We ran r2SCAN+D3(BJ) on a sheet of Sc2O2ClBr (Pmm2) (1 layer) (remark: doubtful) and found that its E_vac − E_VBM is 7.73 eV.

When the P_Se defect (next to 1 Rh and 2 Sb) in a sheet of RhSbSe4 (on 1 of 24 sublattice sites) is calculated with HISS (remark: doubtful), the E_vac − E_VBM is 6.39 eV.

We ran rVV10 on an atomically thin sheet of WReS4 (P-1) (1 layer thick) and found that its E_vac − E_VBM is 5.88 eV.

We ran DFT (r2SCAN) on a (001)-oriented film of iron(II) fluoride (roughly 10 Å in thickness, outermost F sites occupied by Cl) (remark: doubtful: the result may owe much to the strain of another method's geometry) and found that its E_vac − E_VBM is 5.74 eV.

We ran HSE12 on the (100) surface of Pb4SnSe5 (C2/m) (thickness t = 18.6 Å) and found that its E_vac − E_VBM is 4.62 eV.

When an atomically thin sheet of Pt3NiO8 (R-3m) (2 ML) is calculated with DFT-PBEsol, the E_vac − E_VBM is 7.18 eV.

When the (100) surface of scandium(III) sulfide (Fddd) (thickness t = 3.7 Å) is calculated with DFT (r2SCAN), the E_vac − E_VBM is 6.22 eV.

We ran HSE06@PBE on an atomically thin sheet of GeBiSbTe4 (C2/m) (1 layer thick) and found that its E_vac − E_VBM is 5.17 eV.

When the (010) surface of Sc2BiSbO8 (Cmmm) (thickness t = 10.4 Å) is calculated with MS1, the E_vac − E_VBM is 7.42 eV.

We ran HISS+SOC on the (010) surface of BiSb3Se6 (P21/m) (thickness t = 8.0 Å) and found that its E_vac − E_VBM is 5.89 eV.

We ran PBEsol+D3(BJ) on an atomically thin sheet of InGaS3 (Cmc21) (2 ML) and found that its E_vac − E_VBM is 6.60 eV.

We ran DFT-PBEsol on the (110) surface of Cs2AgRhF6 (Fm-3m) (12.4 Å film) and found that its E_vac − E_VBM is 4.97 eV.

When the (11-20) surface of MgZn2O3 (P-3m1) (thickness t = 6.0 Å) is calculated with DFT (r2SCAN), the E_vac − E_VBM is 5.10 eV.

We ran r2SCAN+D3(BJ) on an atomically thin sheet of silicon monotelluride (Cmc21) (2 ML) and found that its E_vac − E_VBM is 4.65 eV.

When an atomically thin sheet of Tl2ReBr6 (C2/m) (1 layer thick) is calculated with hybrid DFT (HSE06) (remark: not the ground state), the E_vac − E_VBM is 6.75 eV.

We ran mBEEF on the (11-20) surface of InGa3P3Sb (P3m1) (thickness t = 10.1 Å) and found that its E_vac − E_VBM is 5.18 eV.

We ran DFT-PBEsol on the (001) surface of PbTe2 (Pa-3) (thickness t = 7.6 Å) and found that its E_vac − E_VBM is 4.36 eV.

We ran DFT (r2SCAN) on the (100) surface of Tl2HgGeTe4 (I-42m) (thickness t = 12.5 Å) and found that its E_vac − E_VBM is 5.36 eV.

We ran vdW-DF2 on the (100) surface of bismuth oxyselenide (C2/c) (thickness t = 16.5 Å) and found that its E_vac − E_VBM is 4.62 eV. Experimentally, Bi2O2Se (I4/mmm) has an ionisation energy of 5.1 eV (n-type, valence band level).

We ran DFT (r2SCAN) on a (100) film of SrInAlTe4 (about 12 Å thick (on the ordered crystal's own axes), with Se for the outermost Te) and found that its E_vac − E_VBM is 5.86 eV.

We ran HSE06+D3(BJ) on an atomically thin sheet of GdSI (Pmmn) (2 ML) and found that its E_vac − E_VBM is 7.20 eV.

When the (100) surface of Mg2AgAlS4 (I-42m) (thickness t = 5.7 Å) is calculated with hybrid DFT (HSE06), the E_vac − E_VBM is 6.77 eV.

We ran DFT-PBEsol on the (001) surface of AuAlS2 (C2/c) (thickness t = 14.6 Å) and found that its E_vac − E_VBM is 5.51 eV.

When an atomically thin sheet of CrClBr2 (C2/m) (1 layer thick) is calculated with rev-vdW-DF2, the E_vac − E_VBM is 6.46 eV.

We ran MS0 on the (001) surface of MgSi2O5 (Cmcm) (thickness t = 9.6 Å) and found that its E_vac − E_VBM is 7.48 eV.

We ran DFT-PBEsol on a (010)-oriented film of Tl2Se5 (roughly 12 Å in thickness, outermost Se sites occupied by Te) and found that its E_vac − E_VBM is 4.49 eV.

We ran TASK on the (001) surface of K2Pd3Te4 (Fmmm) (13.5 Å film) and found that its E_vac − E_VBM is 3.41 eV.

When an atomically thin sheet of Te2As2Se (R-3m) (2 ML) is calculated with HSE06+D3, the E_vac − E_VBM is 5.03 eV.

When an atomically thin sheet of yttrium iodide is calculated with hybrid DFT (HSE06), the E_vac − E_VBM is 7.30 eV.

We ran DFT-PBEsol on the (110) surface of thortveitite-type calcium pyroarsenate (thickness t = 5.5 Å) (remark: doubtful: the cells may differ in a second way, such as a distortion that only some of them made, so their differences needn't come from the stated change) and found that its E_vac − E_VBM is 6.82 eV.

When the (11-20) surface of ordered In0.5Ga0.5F3 (R-3) (thickness t = 5.2 Å) is calculated with DFT-PBEsol, the E_vac − E_VBM is 9.83 eV.

When the (110) surface of zinc-blende beryllium oxide (thickness t = 5.4 Å) is calculated with rMGGAC, the E_vac − E_VBM is 7.66 eV.